Simulation summary

r2SCAN on r2SCAN+rVV10 geometries run on anatase TiO2(001) hydroxylated to 4.7 terminal OH groups/nm², surface Ti atom (bonded to 6 O; 1.4 Å below the adsorbate-free surface's top heavy atom) beside intact adsorbed HfI4, at a coverage of 0.78/nm² (remark: the real surface's full reconstruction is left out) finished: Q_Bader of Ti (ground state) = 2.31 e